{"formula": "formation of the NH2⁺/RuF2⁻ ion pair in electron collisions with free RuF2(NH2) molecules", "xc": "B2GP-PLYP-D3(BJ)//ωB97X-D3(BJ)", "remark": "not checked against measurements; a ground state's spin is unsure", "thermochemical onset at 0 K [eV]": 11.19}
{"formula": "S(O)H2⁺ formation from gas-phase SO2H2 (e⁻ + SO2H2 → S(O)H2⁺ + O + 2e⁻)", "xc": "r2SCAN-D4//ωB97X-D3(BJ)", "remark": "not checked against measurements", "thermochemical onset at 0 K [eV]": 14.36}
{"formula": "dissociative ionization of gaseous Ni(OH)2 to Ni(OH)⁺ + OH + 2e⁻ by electron impact", "xc": "r2SCAN-D4//ωB97X-D3(BJ)", "remark": "not checked against measurements", "thermochemical onset at 0 K [eV]": 12.53}
{"formula": "the gas-phase dissociative electron attachment e⁻ + Ge(allyl)Cl3 → Ge(allyl)Cl2 + Cl⁻", "xc": "PBE0-D3(BJ)//ωB97X-D3(BJ)", "remark": "not checked against measurements", "thermochemical onset at 0 K [eV]": 0.37}
{"formula": "the gas-phase ion-pair formation e⁻ + Ni(CO)(PMe3) → Ni(PMe3)⁻ (as loosely held pieces) + CO⁺ + e⁻", "xc": "PBE0-D3(BJ)//ωB97X-D3(BJ)", "remark": "not checked against measurements; the double hybrid and the other functionals disagree", "thermochemical onset at 0 K [eV]": 16.02}
{"formula": "the gas-phase ion-pair formation e⁻ + ZrF(OH) → ZrF⁺ + OH⁻ + e⁻", "xc": "CCSD(T)//ωB97X-D3(BJ)", "remark": "not checked against measurements; a ground state's spin is unsure", "thermochemical onset at 0 K [eV]": 10.51}
{"formula": "gas-phase ion-pair formation e⁻ + PH(tBu) → PH⁻ + tBu⁺ + e⁻", "xc": "CCSD(T)//ωB97X-D3(BJ)", "remark": "not checked against measurements", "thermochemical onset at 0 K [eV]": 8.43}
{"formula": "gas-phase dissociative electron attachment e⁻ + ZrMeF → ZrF⁻ + CH3", "xc": "ωB97M-V//ωB97X-D3(BJ)", "remark": "not checked against measurements; a ground state's spin is unsure", "thermochemical onset at 0 K [eV]": 2.11}
{"formula": "gas-phase dissociative ionization e⁻ + GeH2(NHMe2) → GeH(NHMe2) + H⁺ + 2 e⁻", "xc": "B2GP-PLYP-D3(BJ)//ωB97X-D3(BJ)", "remark": "not checked against measurements", "thermochemical onset at 0 K [eV]": 16.53}
{"formula": "gas-phase dissociative electron attachment e⁻ + tBuCOOH → tBu⁻ + HOCO", "case": "parent molecule: pivalic acid", "xc": "ωB97M-V//ωB97X-D3(BJ)", "remark": "not checked against measurements", "thermochemical onset at 0 K [eV]": 4.00}
{"formula": "gas-phase reaction e + TiCl3(O2CH) → TiCl2(O2CH) + Cl⁺ + 2e", "xc": "r2SCAN-D4//ωB97X-D3(BJ)", "remark": "not checked against measurements", "thermochemical onset at 0 K [eV]": 16.66}
{"formula": "formation of the CO⁺/Ni(CO)(OH2)⁻ ion pair in electron collisions with free Ni(CO)2(OH2) molecules", "xc": "ωB97M-V//ωB97X-D3(BJ)", "remark": "not checked against measurements", "thermochemical onset at 0 K [eV]": 15.17}